First-principles data

- yttrium cobalt boride (YCo3B2) (P6/mmm), spin-unpolarized: r²SCAN modulus of rigidity 134 GPa, elastic modulus (E) 335 GPa
- Al4RhF15 (R32): r²SCAN modulus of rigidity 63 GPa, elastic modulus (E) 135 GPa
- BaSrPdTiO6 (F-43m): r²SCAN+rVV10 modulus of rigidity 105 GPa, elastic modulus (E) 264 GPa
- cesium scandium oxide (CsScO2) (P63/mmc): r²SCAN modulus of rigidity 54 GPa, elastic modulus (E) 139 GPa
- SrCa2GeS4 (Cm): r²SCAN modulus of rigidity 28 GPa, elastic modulus (E) 71 GPa
- Ti6Al4Na2RbN13 (P-3m1): r²SCAN modulus of rigidity 97 GPa, elastic modulus (E) 245 GPa
- calcium platinum phosphide (CaPt3P) (P4/nmm): GGA-PBEsol modulus of rigidity 64 GPa, elastic modulus (E) 170 GPa
- Be2TeS (Pna21): r²SCAN+rVV10 modulus of rigidity 54 GPa, elastic modulus (E) 131 GPa
- gallium zirconium nitride (GaZr4N4) (R3m): r²SCAN modulus of rigidity 116 GPa, elastic modulus (E) 295 GPa
- Ca3Lu2Ge5 (Cmcm): r²SCAN modulus of rigidity 46 GPa, elastic modulus (E) 112 GPa
- manganochromite (Cr2MnO4): r²SCAN modulus of rigidity 65 GPa, elastic modulus (E) 176 GPa
- Rb-Mg-In compound Rb2MgIn7 (P-4m2): r²SCAN+rVV10 modulus of rigidity 18 GPa, elastic modulus (E) 45 GPa